Crystal; Symmetry; Method; Remark; Result
Mg16Cr7PN24; Pm, no. 6; DFT-r2SCAN; the magnetic order is undecided; "highest magnetic moment on any atom 0.90 Bohr magnetons; magnetization 0.15 T"
cubic perovskite BaPaO3; -; r²SCAN+rVV10; -; "highest magnetic moment on any atom 0.72 Bohr magnetons; magnetization 0.00 T; energy change from FM to the most stable non-FM ordering -4 meV per magnetic atom"